Simulation summary

Task: estimate the HLE16 result for CsMgTlCl6 [P312].
Answer: computed direct gap Eg,dir 2.837 eV

Task: estimate the DFT-HSE06 result for the (100) surface of La2GeS5 [Pbam] (3.9 Å film).
Answer: computed direct gap Eg,dir 1.683 eV